Computed values

According to ωB97X-D3(BJ), the transition state of the gas-phase reaction Hf(CH3)2Cp2 + Si(OH)(OSiH3)3 → Hf(OSi(OSiH3)3)(CH3)2Cp + CpH (singlet path; second reactant: a molecular model of a lone silanol; surface modeled: silica) has an unsigned imaginary frequency ν$_i$ of 1239 cm⁻¹ and a Hirshfeld charge of the first reactant fragment of 0.08 e.